Calculated properties

r²SCAN gives SnPd$_4$SrAs$_2$ (P4/mmm) a calculated band gap with spin-orbit coupling of 0.00 eV.

r²SCAN gives ZnAu$_5$Li$_6$ (C2/m) a plasma frequency of 6.78 eV, a rms Fermi velocity of 10.2 ×10⁵ m/s, a resistivity times mean free path of 11.7 ×10⁻¹⁶ Ω m², a lowest plasma frequency of 6.02 eV, a highest plasma frequency of 7.24 eV and a resistivity times mean free path along best axis of 10.8 ×10⁻¹⁶ Ω m².

r²SCAN predicts that AlBa$_3$Sb$_2$O$_9$ (P-3m1) has a nearest neighbours (Al–O) of 1.98 Å, a nearest neighbours (Sb–O) of 2.03 Å and a nearest neighbours (Ba–O) of 2.86 Å.

r²SCAN gives RhRbTeO$_6$ (P312) a mean electron mass of 21.00 electron masses.

r²SCAN gives WO$_8$P$_2$ (Pnma) an electron density of states mass of 6.2 m_e, an effective density of conduction states at 300 K of 3.9e+20 per cm³, a distance to the next conduction band of 0.00 eV, a hole mass of 8.9 m_e, a hole density of states mass of 12 m_e and an effective density of valence states at 300 K of 1e+21 per cm³.

r²SCAN gives InPt$_3$Mg$_2$ (P-3m1) a mean interband ε2 from 800 to 2500 nm of 18.

r²SCAN predicts that ZnRhGd (Pnma) has a net moment of 0.0 μB per atom.

r²SCAN gives Ru$_3$Zr$_3$Ge$_2$B (P-62m) (remark: metallic, and in good metals electrons carry most of the heat) a bulk over shear modulus of 1.76, a longitudinal sound speed of 6.27 km/s, a transverse sound speed of 3.56 km/s, a mean sound speed of 3.96 km/s, a Debye temperature of 474 K and a minimum lattice thermal conductivity of 1.2 W/(m K).

r2SCAN+rVV10 gives Y$_2$PoSe$_2$ (Immm) a distance to the next valence band of 0.20 eV.

r²SCAN gives ZnH$_2$P$_2$O$_7$ (C2/c) a quadrupole coupling size (H) of 0.168 MHz, a highest NQR line (H) of 0.132 MHz, a field gradient Vzz (P) of -5.29 ×10²¹ V/m² and a field gradient's asymmetry (P) of 0.88.

r²SCAN predicts that CaTaNb2O8 (Cmmm) has a reflectance (450 nm) of 17 %, a reflectance (550 nm) of 15 %, a reflectance (633 nm) of 12 % and a reflectance (650 nm) of 12 %.

r²SCAN gives Sr2CaCu2 (P4/mbm) (remark: metallic, and in good metals electrons carry most of the heat) a bulk over shear modulus of 1.91, a longitudinal sound speed of 3.52 km/s, a transverse sound speed of 1.95 km/s, a mean sound speed of 2.17 km/s, a Debye temperature of 208 K and a minimum lattice thermal conductivity of 0.43 W/(m K).